Calculations on HfZr3Bi4 (space group Pmmn) with vdW-DF-C09 yield a D(E) averaged from about 0.4 eV below to about 0.4 eV above E_F of 0.598 states/eV per atom.

Calculations on NbMoNi2Al4 (space group P-4m2) with HSE yield a D(E) averaged from about 0.4 eV below to about 0.4 eV above E_F of 0.624 states/eV per atom.

With rVV10, we obtain for a neutral Hf antisite on the Al site (HfAl) in HfFePtAl (space group F-43m) (32-atom cell) a D(E) averaged from about 0.4 eV below to about 0.4 eV above E_F of 0.481 states/eV per atom, a spin polarization near the Fermi level of 40.64 %, a net spin magnetic moment per cell of 8.938 μ_B and a largest local magnetic moment (spin contribution) of 1.285 μ_B.

With DFT-LDA, we obtain for Au8AgZn6 (space group R-3) a D(E) averaged from about 0.4 eV below to about 0.4 eV above E_F of 0.273 states/eV per atom.

With r2SCAN+rVV10, we obtain for a W dopant on a Zr site (WZr) in C15 ZrCr2 (1 in 8) (remark: doubtful: the average over energy may be far from the value at the Fermi level itself, and can even change the other way) a D(E) averaged from about 0.4 eV below to about 0.4 eV above E_F of 0.688 states/eV per atom.

With GGA-PBEsol, we obtain for Y2NiAl4Si2 (space group C2/m) a D(E) averaged from about 0.4 eV below to about 0.4 eV above E_F of 0.322 states/eV per atom.

With r²SCAN, we obtain for Si substituting for Al in UCoAl (space group P-62m) (1 in 9) (remark: doubtful) a D(E) averaged from about 0.4 eV below to about 0.4 eV above E_F of 0.967 states/eV per atom, a spin polarization near the Fermi level of 40.22 %, a net spin magnetic moment per cell of 14.89 μ_B and a largest local magnetic moment (spin contribution) of 1.815 μ_B.

Calculations on AlInCu (space group Ima2) with HSE yield a D(E) averaged from about 0.4 eV below to about 0.4 eV above E_F of 0.286 states/eV per atom.

Calculations on an In dopant on a Ti site (InTi) in AgMnTiS4 (space group Imma) (1 in 4) with AM05 yield a D(E) averaged from about 0.4 eV below to about 0.4 eV above E_F of 0.492 states/eV per atom, a net spin magnetic moment per cell of 0.051 μ_B and a largest local magnetic moment (spin contribution) of 2.867 μ_B.

With r²SCAN, we obtain for an In dopant on a Ti site (InTi) in Ti2MnSe6 (space group C2/m) (1 in 6) a D(E) averaged from about 0.4 eV below to about 0.4 eV above E_F of 0.268 states/eV per atom, a spin polarization near the Fermi level of 23.44 %, a net spin magnetic moment per cell of 8.739 μ_B and a largest local magnetic moment (spin contribution) of 3.310 μ_B.

With r2SCAN+rVV10, we obtain for a Co dopant on a Cu site (CoCu) in PdCu4Sb (space group F-43m) (1 in 16) a D(E) averaged from about 0.4 eV below to about 0.4 eV above E_F of 0.422 states/eV per atom, a spin polarization near the Fermi level of -5.32 %, a net spin magnetic moment per cell of 1.918 μ_B and a largest local magnetic moment (spin contribution) of 1.922 μ_B.

Calculations on I substituting for Se (site 3 of 4) in NbWS2Se2 (space group P3m1) (1 in 16) with HSEsol (remark: doubtful: the cells may differ in a second way, such as a distortion that only some of them made, so their differences needn't come from the stated change) yield a D(E) averaged from about 0.4 eV below to about 0.4 eV above E_F of 0.240 states/eV per atom.

Calculations on a Ga dopant on a Sn site (GaSn) in SrMg2SnSi (space group I4mm) (1 in 5) with GGA-PBEsol yield a D(E) averaged from about 0.4 eV below to about 0.4 eV above E_F of 0.362 states/eV per atom.

With SG4, we obtain for P substituting for S (site 3 of 4) in HfZr2TaS8 (space group C2/m) (1 in 16) a D(E) averaged from about 0.4 eV below to about 0.4 eV above E_F of 0.333 states/eV per atom.

With r²SCAN, we obtain for a neutral vacancy on the Si sublattice (VSi) (site 2 of 4) in Ge5Si4C (space group Imm2) (50-atom cell) (remark: doubtful: the average over energy may be far from the value at the Fermi level itself, and can even change the other way) a D(E) averaged from about 0.4 eV below to about 0.4 eV above E_F of 0.088 states/eV per atom.

With r2SCAN+SOC, we obtain for a neutral B self-interstitial (B_i) in Ba2Pd6BSb (space group C2/m) (30-atom cell) (remark: doubtful: the average over energy may be far from the value at the Fermi level itself, and can even change the other way) a D(E) averaged from about 0.4 eV below to about 0.4 eV above E_F of 0.450 states/eV per atom.